compound	space group	functional	bulk modulus B [GPa]
Rb3CoSe3	Cmce	r2SCAN+rVV10	20
Si4O5(BO3)2	P1	r2SCAN+rVV10	26
PaPt5Si	P4/mmm	DFT (r2SCAN)	220
CsAlTe2	I-42d	r2SCAN+rVV10	23
K8Na3GaAl4F24	Pm-3m	DFT (r2SCAN)	52
CsHf6Te2Se2	P4mm	r2SCAN+rVV10	49
Li5Ni3N3	P-62m	DFT (r2SCAN)	83
La2AgPO2	C2/m	DFT (r2SCAN)	65
Na2Sr3NdCuZn4Si5	R3m	r2SCAN+rVV10	47
Mo2PtN	P63/mmc	DFT (r2SCAN)	306
MgFe6Sn6	Immm	DFT (r2SCAN)	99
Mn3CoAs4	P-3m1	DFT (r2SCAN)	80
TlMg4In7S16	P2/m	DFT (r2SCAN)	73
kesterite Cu2ZnGeSe4	-	r2SCAN+rVV10	71
MoGa2	Fddd	DFT (r2SCAN)	161
LiMgHf2B5	R-3m	DFT (r2SCAN)	94